DFT results

With MEAM (force field), we obtain for α-Ti (+4.5% shear strain between [11-20] and [1-100]) a lowest zone-centre optic mode frequency (negative when imaginary) of 171.4 cm-1.
Calculations on Co2MnNiB2 in Fmm2, #42 with DFT (PBEsol) yield a lowest zone-centre optic mode frequency (negative when imaginary) of 119.6 cm-1.
With GFN1-xTB (tight binding), we obtain for InGa5As6 in P31m, #157 a lowest zone-centre optic mode frequency (negative when imaginary) of 40.59 cm-1.
Calculations on Hf3Si4C7 in R3m, #160 with DFT (PBEsol) yield a lowest zone-centre optic mode frequency (negative when imaginary) of -31.75 cm-1.
With hybrid DFT (HSE06), we obtain for YZnSi in I4_1md, #109 a lowest zone-centre optic mode frequency (negative when imaginary) of 99.01 cm-1.
Calculations on CsKNb2O6 in R3m with DFT (r2SCAN) yield a lowest zone-centre optic mode frequency (negative when imaginary) of 142.8 cm-1, an average high-frequency dielectric constant of 4.582, a long-wavelength index of refraction (isotropic average) of 2.141 and a birefringence n∥ − n⊥ relative to the optic axis of -0.156.
With hybrid DFT (HSE06), we obtain for BeZn4S4Te in R3m, #160 (-3.6% uniaxial strain along [11-20], other dimensions held) a lowest zone-centre optic mode frequency (negative when imaginary) of 36.08 cm-1.
Calculations on CaV2O5 in Pmmn, #59 with PET-OMat-S (machine-learned potential) yield a lowest zone-centre optic mode frequency (negative when imaginary) of 73.92 cm-1.
Calculations on Ag2WS4 in I-42m, #121 (+3% uniaxial strain along [100]) with DFT-LDA yield a lowest zone-centre optic mode frequency (negative when imaginary) of 53.51 cm-1.
With SevenNet-l3i5 (machine-learned potential), we obtain for AuGaSe2 in P-4m2, #115 (on the lattice of AgGaSe2) a lowest zone-centre optic mode frequency (negative when imaginary) of -35.44 cm-1.
Calculations on Sn7C in Pmm2, #25 with hybrid DFT (HSE06) yield a lowest zone-centre optic mode frequency (negative when imaginary) of 37.26 cm-1.
Calculations on K2MgSnSe4 in I-4, #82 with DFT (PBEsol) yield a lowest zone-centre optic mode frequency (negative when imaginary) of 43.12 cm-1, an average high-frequency dielectric constant of 5.075, a long-wavelength index of refraction (isotropic average) of 2.253 and a birefringence n∥ − n⊥ relative to the optic axis of -0.072.
With DFT (r2SCAN), we obtain for TaSi in Pnma, #62 a lowest zone-centre optic mode frequency (negative when imaginary) of 100.6 cm-1.
Calculations on BaCuZnAs2 in I-4m2, #119 with DFT (PBEsol) yield a lowest zone-centre optic mode frequency (negative when imaginary) of 52.65 cm-1, an ab-plane electron-phonon resistivity at room temperature of 40.60 micro-ohm cm, a phonon-induced electrical resistivity in the c direction at room temperature of 46.85 micro-ohm cm, a λe-ph of 0.542 and a 300 K electron mean free path of 4.784 nm.
With DFT (r2SCAN), we obtain for Rb2Li2PtO4 in C2/m, #12 a lowest zone-centre optic mode frequency (negative when imaginary) of 65.68 cm-1, an average high-frequency dielectric constant of 4.294 and a long-wavelength index of refraction (isotropic average) of 2.072.
With vdW-DF2, we obtain for Sc2HfS4 in Cmmm, #65 a lowest zone-centre optic mode frequency (negative when imaginary) of 92.46 cm-1.